Computed values

We ran DFT-r2SCAN on a substitutional Se impurity at the Cu site (SeCu) in dicalcium cuprate in Immm, orthorhombic (1 of 5 replaced) and found that its N(E) within ~0.4 eV of EF is 0.112 states/eV per atom.
When a neutral Ti antisite on the In site (TiIn) in Ti4ZnInO2 in P-6m2, hexagonal (32-atom host supercell) is calculated with DFT-PBEsol, the N(E) within ~0.4 eV of EF is 0.626 states/eV per atom.
When TiTa2Mo5 in I4/mmm, tetragonal is calculated with DFT-r2SCAN, the N(E) within ~0.4 eV of EF is 0.794 states/eV per atom.
When a substitutional Ag impurity at the Pd site (AgPd) in Pt5Pd2Zn in Pbam, orthorhombic (1 of 8 replaced) is calculated with DFT-r2SCAN, the N(E) within ~0.4 eV of EF is 1.004 states/eV per atom.
We ran DFT (LDA) on FePt2 in I41/amd and found that its N(E) within ~0.4 eV of EF is 0.907 states/eV per atom, its spin polarisation of the electronic states near the Fermi level is -29.35 % and its maximum local spin moment is 2.931 Bohr magnetons.
When a substitutional Fe impurity at the Cu site (FeCu) in YZrCu4Si4 in P4/mmm, tetragonal (25% Fe-doped) is calculated with DFT-HSE06, the N(E) within ~0.4 eV of EF is 0.238 states/eV per atom, the spin polarisation of the electronic states near the Fermi level is -20.82 %, the total magnetic moment per cell is 2.332 Bohr magnetons and the maximum local spin moment is 2.619 Bohr magnetons.
We ran DFT-PBEsol on a substitutional Cl impurity at the Te site (ClTe) (site 2 of 2) in Sn2AsTe in P-3m1, trigonal (1 of 9 replaced) and found that its N(E) within ~0.4 eV of EF is 0.428 states/eV per atom.
When ZrSe in P4/nmm is calculated with DFT-HSE06, the N(E) within ~0.4 eV of EF is 0.397 states/eV per atom.